Simulation summary

We ran r²SCAN on the (0001) rhombohedral Cr₃Fe surface [R3̄m, No. 166] (film 6.4 angstroms in thickness) (remark: doubtful) and found that its mean density of states in a window of roughly ±0.2 eV centred on EF is 0.778 states/eV per atom, its spin polarization ratio near the Fermi energy is 3.71 % and its largest local spin magnetic moment μ_spin is 3.469 μB.

When the (110) surface of Ba3MgAg2 [P4/mmm] (11.4 Å film) is calculated with HISS, the mean density of states in a window of roughly ±0.2 eV centred on EF is 0.960 states/eV per atom.

We ran HSEsol on rhombohedral CoAuSn₆ [R3̄, No. 148] and found that its mean density of states in a window of roughly ±0.2 eV centred on EF is 0.399 states/eV per atom.

We ran MVS on the (001) tetragonal Ni₄Al surface [I4/m, No. 87] (film 5.3 angstroms in thickness) and found that its mean density of states in a window of roughly ±0.2 eV centred on EF is 1.605 states/eV per atom.

When the (010) surface of FePt3Cu2 [Cmmm] (5.8 Å film) is calculated with HSE06, the mean density of states in a window of roughly ±0.2 eV centred on EF is 0.304 states/eV per atom, the spin polarization ratio near the Fermi energy is -25.11 % and the largest local spin magnetic moment μ_spin is 3.845 μB.

When a (112̄0) slab of rhombohedral iridium trioxide (IrO₃) [R3̄c, No. 167] (film 9.6 angstroms in thickness) is calculated with vdW-DF2, the mean density of states in a window of roughly ±0.2 eV centred on EF is 0.557 states/eV per atom.

When the (110) monoclinic Sr₃Cu₂Sn₄ surface [C2/m, No. 12] (film 8.5 angstroms in thickness) is calculated with BEEF-vdW, the mean density of states in a window of roughly ±0.2 eV centred on EF is 0.673 states/eV per atom.

We ran GGA-PBEsol on the (101̄0) hexagonal Mn₃Sn surface [P6₃/mmc, No. 194] (film 4.6 angstroms in thickness) (remark: doubtful) and found that its mean density of states in a window of roughly ±0.2 eV centred on EF is 0.842 states/eV per atom, its spin polarization ratio near the Fermi energy is -45.64 % and its largest local spin magnetic moment μ_spin is 2.725 μB.